Calculations on C substituting for Hf (C_Hf) in 1T-HfS2 with DD-RSH-CAM yield a distance from the C atom to its nearest neighbour, S (charge -2) of 1.79 Å and a displacement of the C atom from the lattice site (charge -2) of 1.53 Å.